DFT results

bare Mo(110) surface, surface Mo atom (bonded to 10 Mo, and to 3 C of the adsorbate; 0.1 Å above the adsorbate-free surface's top heavy atom) beside intact adsorbed pyridine, surface concentration Γ = 0.89 nm⁻² by RPBE ΔSCF on r²SCAN+rVV10 geometries (remark: its lab check passed, but had no case like this) => Mo 3d5/2 XPS peak position on a Fermi-referenced binding-energy scale calibrated with one measured line 227.76 eV, Mo 3d5/2 binding energy shift relative to the substrate peak -0.14 eV